DFT results

| compound | space group | theory | formation energy per atom [eV per atom] | measured |
|---|---|---|---|---|
| Ta2N (tantalum heminitride) | P-3m1 | r²SCAN | -0.91 | Ta2N (hexagonal): formation enthalpy -272.4 kJ/mol (298 K) |
| Li2CS3 | C2/c | r²SCAN | -0.58 | - |
| BaNi9P5 | P6_3/mmc | r²SCAN | -0.72 | - |
| CuGe2P2 | I4_1/amd | r²SCAN | -0.07 | - |